Compound; System; Functional; Remark; E_B(C 1s) (adsorbate-free surface E_vac = 0, calibrated to one experimental line) [eV]
low-cristobalite SiO2 (101) facet terminated by single silanols at 4.9/nm²; "C atom (bonded to 3 H and C; one of 2 alike) of intact adsorbed Mg(EtCp)2, coverage 0.61 per nm²"; r2SCAN ΔSCF on r2SCAN+rVV10 geometries; its lab check passed, but had no case like this; 289.50